Calculated properties

α-cristobalite SiO2(101) with 4.9 single silanols per nm², band of the bend of CH bonded to two C and Mg (mixed with the C-C stretch of CH bonded to two C and Mg; the highest in wavenumber of 4 such; 2 modes per cell) at the reacting site after the step O-SiMe3* + MgCp2 → O-Mg(C5H5)* + Si(C5H5)Me3 (earlier: SiMe3(NMe2) binds at O-H and loses NMe2 as HNMe2), 1.6 nm² cell by GGA-PBEsol (remark: such values missed their lab check in r2SCAN+rVV10; the product may have lower forms) -> harmonic wavenumber (intensity-weighted mean) 1038 cm-1
monoclinic zirconium oxide, complex of an oxygen interstitial and a silicon substitutional on zirconium, charge -2, at a 3-fold site of O, C1 symmetry, local vibrational mode: the highest of 3, mainly a stretch of O-Si by RPBE at r2SCAN's lattice (remark: its lab check passed, but had no case like this) -> harmonic wavenumber (72-site cell, one k-point) 968 cm-1
clean Mo(110), band of the antisymmetric deformation of CH3 bonded to N (the lower in wavenumber of 2 such; 2 modes per cell) at the reacting site before the step NMe2* → NMe* + CH3* (earlier: NMe2 is adsorbed alone), 1.1 nm² supercell by r2SCAN+rVV10 (remark: such values missed their lab check in r2SCAN+rVV10) -> harmonic wavenumber (intensity-weighted mean) 1382 cm-1, harmonic wavenumber with D in place of H 990 cm-1
bare β-Ga2O3(010), band of the antisymmetric Ga-N stretch of N bonded to two C and two Ga (mixed with the skeletal bend at N bonded to two C and two Ga; skeletal bend at Ga bonded to N and three O; one mode per cell) at the reacting site after the step SiMe3(NMe2) → SiMe3* + NMe2*, 1.4 nm² cell by GGA-PBEsol (remark: such values missed their lab check in r2SCAN+rVV10; the product may have lower forms) -> harmonic wavenumber 486 cm-1